Calculated properties

* InGaAsBi (P-4m2): PET-OMat-S (machine-learned potential) elastic constant C44 26.96 GPa, Poisson's ratio (Hill average) 0.285, longitudinal speed of sound in a polycrystal 3.283 km/s, transverse speed of sound in a polycrystal 1.802 km/s, elastic Debye temperature 189.1 K
* H₆HfK₂ (P6̄2m), +1.5% biaxial strain parallel to (0001): BLYP (remark: without LO-TO splitting) highest zone-center phonon frequency 1356 cm⁻¹
* Ni₅V (Cmmm): HSE06 calculated band gap 0.00 eV
* PdAuAgGa (I-4m2): optPBE-vdW formation energy -0.20 eV per atom